Computed values

formula; space group; system; functional; remark; calculated band gap [eV]; experimental value
PbSc2B2S7; R32, #155; -; DFT (PBEsol); -; 2.14; -
WMoO6 (tungsten molybdenum oxide); Pm, #6; -2.4% uniaxial strain parallel to [010]; PBE0@PBE; -; 3.97; -
rock-salt PbTe; Fm-3m, #225; external pressure of 2 GPa; DFT (PBEsol); -; 0.56; PbTe (Fm-3m) at ambient pressure: band gap 0.31 eV (direct)
YScAlN3 (yttrium scandium aluminum nitride); P3m1, #156; -2.4% (10-10) biaxial strain; mBJ; -; 1.15; -
intermetallic La4Rh3; I-43d, #220; +1% (110) biaxial strain; r2SCAN meta-GGA; -; 0.00; -
defect chalcopyrite CdAl2S4; I-4; +2.4% biaxial strain in the (110) plane, other dimensions held; PBE0@PBE; -; 4.35; unstrained CdAl2S4 (tetragonal, I-4): band gap 4.2 eV (approximate)
TiSnSi8C10; R3m, #160; -; DFT (PBEsol); -; 0.00; -
Pb2FeTaO6; Fm-3m; +3% uniaxial strain along [111]; r2SCAN0; not the ground state; 4.13; -
BaPbSn2O6; P4/mmm; +1.2% shear strain between [100] and [001]; HSE06@PBE; -; 2.85; -
KLaNb2O6 (potassium lanthanum niobium oxide); P4/mmm, #123; +1.8% [001]/[100] shear strain; r2SCAN+SOC; -; 0.00; -
Zn2SnSiO6; R3, #146; -; GLLB-SC; -; 4.50; -
La4Y2O9 (lanthanum yttrium oxide); C2/m, #12; -2.25% (100) biaxial strain; DFT-LDA; -; 3.54; -
HfO2; -; sheet; DFT (PBE); -; 4.90; -
Mo2Al2Cu; I4mm; -; DFT (PBE); -; 0.00; -
Ba2HfZrP4; P4mm; +2% biaxial strain in the (001) plane; WC; -; 0.00; -
PbSnI6; R3; -2.4% uniaxial strain along [11-20]; GW (G₀W₀@PBE); -; 1.62; -